orthorhombic YIn2N3(010) [Immm, #71], film 9.7 angstroms in thickness by HSEsol => electron affinity 3.48 eV